monoclinic C$_{6}$H$_{8}$P$_{2}$O$_{4}$ (P2$_{1}$/c, #14) by HSE06+D3(BJ) -> calculated band-gap energy 3.1 eV
triclinic C$_{10}$H$_{2}$CuF$_{12}$O$_{4}$ (P$\bar{1}$, #2), at 1 GPa by DD-r2SCANH -> calculated band-gap energy 5.8 eV
rhombohedral MgSc$_{2}$SiO$_{6}$ (R$\bar{3}$, #148) by GW (G0W0 from r2SCAN) -> calculated band-gap energy 7.2 eV
PbHg2Se2Te (P3m1) by HSE06 -> calculated band-gap energy 0.0 eV
Ag2HgSiS2Se2 (C2) by PBEsol+D3(BJ) -> calculated band-gap energy 0.3 eV
orthorhombic Ta$_{3}$Nb$_{2}$Fe (Cmmm, #65), NSP calculation by HSE06 -> calculated band-gap energy 0.0 eV
tetragonal FeCo$_{2}$Ni (I$\bar{4}$m2, #119), biaxially strained by -1.6% in the (001) plane by HISS -> calculated band-gap energy 0.0 eV
tetragonal Sr$_{2}$PtCd$_{3}$Ga$_{4}$ (P$\bar{4}$m2, #115), constrained to the Sr$_{2}$PtZn$_{3}$Ga$_{4}$ lattice by HISS -> calculated band-gap energy 0.0 eV
monoclinic CrRu$_{2}$Rh$_{6}$ (C2/m, #12) by HSEsol -> calculated band-gap energy 0.0 eV
Cs2NaCoC6N6 (Fm-3m), +3.6% biaxial strain in the (001) plane by HSE06 -> calculated band-gap energy 6.7 eV
tetragonal Mg$_{2}$GeO$_{4}$ (I$\bar{4}$2d, #122) by HSE06 -> calculated band-gap energy 5.1 eV [experimental value: Mg2GeO4 (spinel, Fd-3m): optical gap = 5.1 eV (film, spectroscopic ellipsometry)]
rhombohedral Al$_{7}$PAs$_{6}$ (R3m, #160) by PBEsol -> calculated band-gap energy 1.3 eV